Calculated properties

## In4SbAs3 (No. 121)
DFT (PBEsol) results
remark: doubtful: the cell and its end members may not have kept one structure
mixing energy relative to InSb and InAs in the I-4m2 structure: 6.459 meV atom⁻¹